InGaZnO4 in a low-density amorphous state at 5.24 g/cm³, O atom (bonded to 2 Ga and 1 Zn; 3.38 Å from the defect) at interstitial H (charge -1; as H on metal; nearest metals In at 1.9 Å, In at 2.1 Å, Ga at 3.1 Å, Ga at 3.1 Å and Zn at 3.4 Å)
functional: r²SCAN
remark: such values missed their lab check; a learned potential made the glass; usually not the lowest form at this charge
¹⁷O C_Q: 5.94 MHz
EFG tensor asymmetry: 0.42